With r2SCAN with the gap of HSE06, with independent particles, we obtain for rhombohedral Y4Ti3SnO14 in R-3m a n_max at 450 nm of 2.22.
Calculations on tetragonal MnCo3Ga4 in P4/mmm with r2SCAN meta-GGA yield a calculated VBM–CBM gap of 0.00 eV.
With r2SCAN meta-GGA, we obtain for hexagonal ZrGeSi in P-6m2 an E_f of -0.15 eV per atom.
Calculations on orthorhombic K4GeSe4 in Pnma with r2SCAN+rVV10 yield a calculated min. direct gap of 2.24 eV.
With r2SCAN meta-GGA, we obtain for orthorhombic Sc4CP2 in Pbam an E_f of -1.23 eV per atom.
With r2SCAN+U, we obtain for triplite Mn2(PO4)F a maximum local magnetic moment of 4.25 Bohr magnetons, a J_s of 0.00 T and a lowest energy among non-FM spin configurations, referenced to FM of -9 meV per magnetic atom.
With r2SCAN meta-GGA, we obtain for rhombohedral Y3RuO6 in R-3 an E_f of -3.14 eV per atom.
Calculations on tetragonal ScMg2Cu in I4/mmm with r2SCAN meta-GGA yield a crystal density of 3.35 g/cc, a decomposition energy (negative if stable) of 15 meV/atom, a cohesive energy per atom of 2.96 eV per atom and a total density of states (TDOS) at E_F of 0.70 per eV per atom.
Calculations on monoclinic Ba3Ge2N2 in P2_1/m with Meep, on r2SCAN yield a wire-grid extinction ratio (ER) at λ = 248 nm of 23.6 dB and a wire-grid transmittance T at λ = 248 nm of 45 %.
With r2SCAN meta-GGA, we obtain for hexagonal Cr4ZnGaC2 in P-6m2 (remark: the magnetic order is undecided) a magnetic moment per atom of 0.06 μ_B/atom.
With r2SCAN meta-GGA, we obtain for MgAg5Al2 in Fmm2 an E_f of -0.08 eV per atom.
Calculations on cubic Pt6Cd2B in Fm-3m with r2SCAN meta-GGA yield a shear modulus G of 48 GPa and a Young's modulus E of 134 GPa.